{"formula": "hydroxylated m-ZrO2(-111) with 4.5 bridging OH per nm²", "case": "reaction O-H* + HfCp(NMe2)3 → O-Hf(C5H5)(NMe2)2* + HNMe2 (first ligand exchange), 1.33 nm² cell", "xc": "r2SCAN+rVV10", "Hirshfeld atomic charge q of the H reaction center at the transition state [e]": 0.06, "Hirshfeld atomic charge q of the Hf reaction center at the transition state [e]": 0.90, "Hirshfeld atomic charge q of the N reaction center at the transition state [e]": -0.20, "vacuum-referenced highest occupied level of the reacted slab once any volatile product has desorbed [eV]": -4.67, "position of the reacted slab's lowest empty electronic state relative to E_vac after release of any product gas [eV]": -2.11}